[DFT-PBEsol] PtYPO (P4/nmm), on the lattice of LaPtPO: mean nearest-neighbour (NN) spacing = 2.362 Å, average Y-site bond length (4 nearest neighbors) = 2.313 Å